Calculations on N on C's site next to interstitial F in 4H-SiC (P63mc) (4H polytype, charge +1, spin 1/2, on the quasi-cubic site of C, about Cs symmetry, nucleus: C with 4 Si at 1.88 to 1.92 Å, 3.12 Å from the atom with the most spin, mean of 2 alike) with PBEsol on HSE06 geometries (remark: this charge is never the stable one) yield an A_iso(¹³C) of 2.98 MHz, a dipolar part of the ¹³C hyperfine interaction, (A∥ − A_iso)/2 of 1.80 MHz and a spin-up minus spin-down electron count in the atom's Voronoi cell of 0.015 electrons.